Calculated properties

DFT-PBEsol gives Ca4Li5Al3 (P2/m) a mean Al–neighbor distance (6 nearest neighbors) of 2.911 angstrom and a mean Li–neighbor distance (6 nearest neighbors) of 2.908 angstrom. DFT (LDA) predicts that Y₂Sc₆AlInN₁₀ (P1, No. 1) has a mean Al–neighbor distance (6 nearest neighbors) of 2.181 angstrom. DFT-PBE predicts that Fe₂AlGaF₁₀ (C2/m, No. 12) has a mean Al–neighbor distance (6 nearest neighbors) of 1.823 angstrom. PBE+D3(BJ) predicts that AlCl₃ (C2/m, No. 12) has a mean Al–neighbor distance (6 nearest neighbors) of 2.329 angstrom. DFT-PBEsol predicts that YAl₄N₅ (C2/m, No. 12) has a mean Al–neighbor distance (6 nearest neighbors) of 2.096 angstrom. DFT-PBE predicts that YSc₂Al₂N₅ (Immm, No. 71) has a mean Al–neighbor distance (6 nearest neighbors) of 2.206 angstrom. DFT-PBE gives ScAlO3 (C2/m) a mean Al–neighbor distance (6 nearest neighbors) of 1.974 angstrom. DFT-r2SCAN predicts that ordered Sc₀.₅Al₀.₅N (C2/m, No. 12) has a mean Al–neighbor distance (6 nearest neighbors) of 2.126 angstrom.